Simulation summary

Calculations on Zr6CO2 in P-31m with DFT-r2SCAN yield a C11 of 275 GPa, a C12 of 119 GPa, a C13 of 105 GPa, a C33 of 286 GPa, a C44 of 55.6 GPa and a C15 of -17.8 GPa.

With DFT-r2SCAN, we obtain for Y3Mg3RhCuGa in P-6 a Ga 4s orbital occupancy per atom of 1.3, an occupied Ga 4s band centre relative to EF of -6.28 eV, a Ga 4p orbital occupancy per atom of 2.9 and an occupied Ga 4p band centre relative to EF of -1.73 eV.